Y-Sc-Ni-Al compound YScNi₂Al in Imm2, No. 44 by r2SCAN meta-GGA → 44 component of the elastic stiffness tensor in Voigt notation 20.7 GPa, 55 component of the elastic stiffness tensor in Voigt notation 37.4 GPa, 66 component of the elastic stiffness tensor in Voigt notation 62.7 GPa
Li₂SO₄·H₂O in P2₁, No. 4 by r2SCAN meta-GGA → 44 component of the elastic stiffness tensor in Voigt notation 29.8 GPa, 55 component of the elastic stiffness tensor in Voigt notation 18.7 GPa, 66 component of the elastic stiffness tensor in Voigt notation 15.4 GPa, 15 component of the elastic stiffness tensor in Voigt notation -2.9 GPa, 25 component of the elastic stiffness tensor in Voigt notation 3.7 GPa, 35 component of the elastic stiffness tensor in Voigt notation 2.0 GPa
Sr₄Hf₃O₁₀ (strontium hafnium oxide) in I4/mmm, No. 139 by r2SCAN meta-GGA → 11 component of the elastic stiffness tensor in Voigt notation 326 GPa, 12 component of the elastic stiffness tensor in Voigt notation 64.7 GPa, 13 component of the elastic stiffness tensor in Voigt notation 76.4 GPa, 33 component of the elastic stiffness tensor in Voigt notation 293 GPa, 44 component of the elastic stiffness tensor in Voigt notation 74.6 GPa, 66 component of the elastic stiffness tensor in Voigt notation 77.0 GPa
RhPdCu6 in P4/mmm by r2SCAN meta-GGA → 11 component of the elastic stiffness tensor in Voigt notation 202 GPa, 12 component of the elastic stiffness tensor in Voigt notation 171 GPa, 13 component of the elastic stiffness tensor in Voigt notation 161 GPa, 33 component of the elastic stiffness tensor in Voigt notation 207 GPa, 44 component of the elastic stiffness tensor in Voigt notation 81.0 GPa, 66 component of the elastic stiffness tensor in Voigt notation 87.1 GPa
Y3Ag4Ge4 in Immm by r2SCAN meta-GGA → 11 component of the elastic stiffness tensor in Voigt notation 165 GPa, 12 component of the elastic stiffness tensor in Voigt notation 68.3 GPa, 13 component of the elastic stiffness tensor in Voigt notation 53.0 GPa, 22 component of the elastic stiffness tensor in Voigt notation 147 GPa, 23 component of the elastic stiffness tensor in Voigt notation 61.1 GPa, 33 component of the elastic stiffness tensor in Voigt notation 173 GPa
Pb2HgCrO6 in P-1 by r2SCAN+rVV10 → 11 component of the elastic stiffness tensor in Voigt notation 113 GPa, 12 component of the elastic stiffness tensor in Voigt notation 22.5 GPa, 13 component of the elastic stiffness tensor in Voigt notation 35.0 GPa, 22 component of the elastic stiffness tensor in Voigt notation 90.8 GPa, 23 component of the elastic stiffness tensor in Voigt notation 9.7 GPa, 33 component of the elastic stiffness tensor in Voigt notation 55.9 GPa
SnBSe₃ in P1, No. 1 by r2SCAN+rVV10 → 24 component of the elastic stiffness tensor in Voigt notation 4.2 GPa, 25 component of the elastic stiffness tensor in Voigt notation 2.0 GPa, 26 component of the elastic stiffness tensor in Voigt notation -9.7 GPa, 34 component of the elastic stiffness tensor in Voigt notation -7.9 GPa, 35 component of the elastic stiffness tensor in Voigt notation -2.6 GPa, 36 component of the elastic stiffness tensor in Voigt notation 0.6 GPa
TiHfCSe in P6̄m2, No. 187 by r2SCAN meta-GGA → 11 component of the elastic stiffness tensor in Voigt notation 308 GPa, 12 component of the elastic stiffness tensor in Voigt notation 89.0 GPa, 13 component of the elastic stiffness tensor in Voigt notation 94.3 GPa, 33 component of the elastic stiffness tensor in Voigt notation 330 GPa, 44 component of the elastic stiffness tensor in Voigt notation 135 GPa
Sr2MnMoO6 in I4/m by r2SCAN+U → 11 component of the elastic stiffness tensor in Voigt notation 277 GPa, 12 component of the elastic stiffness tensor in Voigt notation 96.1 GPa, 13 component of the elastic stiffness tensor in Voigt notation 105 GPa, 33 component of the elastic stiffness tensor in Voigt notation 233 GPa, 44 component of the elastic stiffness tensor in Voigt notation 54.6 GPa, 66 component of the elastic stiffness tensor in Voigt notation 89.8 GPa
Ba-Ag-In compound Ba₃Ag₃In₈ in Immm, No. 71 by r2SCAN meta-GGA → 11 component of the elastic stiffness tensor in Voigt notation 85.2 GPa, 12 component of the elastic stiffness tensor in Voigt notation 27.9 GPa, 13 component of the elastic stiffness tensor in Voigt notation 21.5 GPa, 22 component of the elastic stiffness tensor in Voigt notation 55.5 GPa, 23 component of the elastic stiffness tensor in Voigt notation 34.3 GPa, 33 component of the elastic stiffness tensor in Voigt notation 69.9 GPa
ErPd2Si in Pnma by r2SCAN meta-GGA → 11 component of the elastic stiffness tensor in Voigt notation 196 GPa, 12 component of the elastic stiffness tensor in Voigt notation 116 GPa, 13 component of the elastic stiffness tensor in Voigt notation 108 GPa, 22 component of the elastic stiffness tensor in Voigt notation 248 GPa, 23 component of the elastic stiffness tensor in Voigt notation 95.5 GPa, 33 component of the elastic stiffness tensor in Voigt notation 199 GPa
Ta-Pd-Cu compound Ta₂Pd₉Cu in P4/mmm, No. 123 by r2SCAN meta-GGA → 11 component of the elastic stiffness tensor in Voigt notation 293 GPa, 12 component of the elastic stiffness tensor in Voigt notation 160 GPa, 13 component of the elastic stiffness tensor in Voigt notation 161 GPa, 33 component of the elastic stiffness tensor in Voigt notation 274 GPa, 44 component of the elastic stiffness tensor in Voigt notation 109 GPa, 66 component of the elastic stiffness tensor in Voigt notation 111 GPa